DFT results

Crystal	Space group	System	Method	Remark	Result	observed
tantalum pentoxide (Ta2O5)	Cmmm	Sn(Ta) center, dopant: Sn, 12.5%	r2SCAN meta-GGA	-	a 3.853 Å; b-axis length 13.09 Å; lattice constant c 3.868 Å; average of the 6 shortest interatomic distances from the doping site 2.048 Å; lattice volume change on a per-atom basis 1.087 %	-
MgZn3O4	Pmc21	N substituting for O (site 1 of 4), 6.25% N	r2SCAN meta-GGA	-	a 3.228 Å; b-axis length 11.29 Å; lattice constant c 5.215 Å; average of the 4 shortest interatomic distances from the doping site 2.001 Å; lattice volume change on a per-atom basis 0.639 %	-
WAl5	P-1	-	r2SCAN meta-GGA	-	a 4.898 Å; b-axis length 4.898 Å; lattice constant c 9.181 Å	-
Mo2PtAl9	R3	Ga(Al) center (site 3 of 5), substituted fraction x = 1/36	r2SCAN meta-GGA	-	a 4.923 Å; lattice constant c 25.96 Å; average of the 12 shortest interatomic distances from the doping site 2.799 Å; lattice volume change on a per-atom basis 0.045 %	-
TiPtS3Te	P3m1	As(S) center (site 3 of 3), dopant: As, 16.7%	r²SCAN+D3(BJ)	-	a 3.566 Å; lattice constant c 11.42 Å; average of the 3 shortest interatomic distances from the doping site 2.451 Å; lattice volume change on a per-atom basis -0.028 %	-
IrCu3	R-3m	-	r2SCAN meta-GGA	-	a 2.624 Å; lattice constant c 25.00 Å; calculated density 12.80 g/cm^3; mean nearest-neighbour distance 2.540 Å; minimum atomic pair distance r_min 2.513 Å	-
Sr2Zn7Al	C222	Ca(Sr) center, substituted fraction x = 1/6	GGA-PBEsol	-	a 5.998 Å; b-axis length 6.030 Å; lattice constant c 10.72 Å; average of the 16 shortest interatomic distances from the doping site 3.317 Å; lattice volume change on a per-atom basis -1.160 %	-
TaVMo6	P4/mmm	-	r2SCAN meta-GGA	-	a 4.448 Å; lattice constant c 6.299 Å	-
Na3GaI4	I4/mmm	Zn substituting for Ga, 1 in 4	r2SCAN meta-GGA	-	a 6.457 Å; lattice constant c 13.00 Å; average of the 6 shortest interatomic distances from the doping site 3.168 Å; lattice volume change on a per-atom basis -1.446 %	-
AuAlS2	Ibam	-	HSE06+D3	-	a 6.346 Å; b-axis length 9.170 Å; lattice constant c 6.024 Å; calculated density 5.458 g/cm^3; mean nearest-neighbour distance 2.288 Å; average distance from Al to its 4 nearest neighbors 2.274 Å	-
ZrTi5NbN7	Cm	-	r2SCAN meta-GGA	-	a 10.12 Å; b-axis length 3.054 Å; lattice constant c 9.156 Å	-
manganese sulfide (MnS)	I-4m2	-	r2SCAN meta-GGA	-	a 3.947 Å; lattice constant c 5.468 Å	-
Rb2NaMgF6	I4/mmm	Cs(Rb) center, substituted fraction x = 1/6	r2SCAN meta-GGA	-	a 5.987 Å; lattice constant c 8.477 Å; average of the 12 shortest interatomic distances from the doping site 3.025 Å; lattice volume change on a per-atom basis 1.245 %	-
KRuO3	R-3m	-	r2SCAN meta-GGA	-	a 5.371 Å; lattice constant c 17.09 Å; calculated density 4.392 g/cm^3; mean nearest-neighbour distance 2.122 Å; average distance from Ru to its 6 nearest neighbors 1.945 Å	-
MgHg2Te3	P3m1	Bi substituting for Te (site 3 of 6), 1 in 18	r2SCAN meta-GGA	-	a 4.627 Å; lattice constant c 22.66 Å; average of the 4 shortest interatomic distances from the doping site 2.836 Å; lattice volume change on a per-atom basis 0.349 %	-
Ba2CaRuO6	I4/m	F(O) center (site 2 of 2), substituted fraction x = 1/18	GGA-PBEsol	not the ground state	a 5.862 Å; lattice constant c 8.324 Å; avg. dopant–NN distance 2.142 Å; lattice volume change on a per-atom basis 0.730 %	-
gadolinium vanadate (GdVO4)	I4_1/a	-	GGA-PBEsol	-	a 5.046 Å; lattice constant c 11.29 Å; calculated density 6.291 g/cm^3; mean nearest-neighbour distance 1.831 Å; minimum atomic pair distance r_min 1.722 Å	GdVO4 (zircon, I41/amd): density = 5.48 g/cm³ (single crystal)
TiV3	Fm-3m	Hf(Ti) center, substituted fraction x = 1/8	r2SCAN meta-GGA	-	a 6.110 Å; average of the 8 shortest interatomic distances from the doping site 2.713 Å; lattice volume change on a per-atom basis 1.020 %	-
CuZnGaSe3	Cm	Cd(Zn) center, substituted fraction x = 1/6	r2SCAN meta-GGA	-	a 13.21 Å; b-axis length 3.989 Å; lattice constant c 5.657 Å; average of the 4 shortest interatomic distances from the doping site 2.618 Å; lattice volume change on a per-atom basis 1.394 %	-
1T-titanium ditelluride	P-3m1	Nb(Ti) center, substituted fraction x = 1/9	r²SCAN+D3(BJ)	-	a 3.765 Å; lattice constant c 6.597 Å; average of the 6 shortest interatomic distances from the doping site 2.796 Å; lattice volume change on a per-atom basis -0.094 %	-
ordered Sr0.75Ca0.25Al2	Cm	Eu(Sr) center (next to 12 Al, 1 Ca and 3 Sr), substituted fraction x = 1/9	GGA-PBEsol	-	a 9.926 Å; b-axis length 5.733 Å; lattice constant c 9.954 Å; average of the 16 shortest interatomic distances from the doping site 3.386 Å; lattice volume change on a per-atom basis -0.733 %	-
enargite-type copper thiophosphate	-	Cr(Cu) center (site 1 of 2), dopant: Cr, 16.7%	HSE06 hybrid DFT	-	a 7.449 Å; b-axis length 6.327 Å; lattice constant c 6.129 Å; average of the 4 shortest interatomic distances from the doping site 2.466 Å; lattice volume change on a per-atom basis 2.618 %	-
NiCr2TiO6	R3	-	r2SCAN meta-GGA	-	a 4.988 Å; lattice constant c 13.67 Å	-
Ca4AuAg2In	R-3m	Y(Ca) center (14-fold site), substituted fraction x = 1/16	r2SCAN meta-GGA	-	a 5.233 Å; lattice constant c 25.57 Å; average of the 14 shortest interatomic distances from the doping site 3.362 Å; lattice volume change on a per-atom basis -0.215 %	-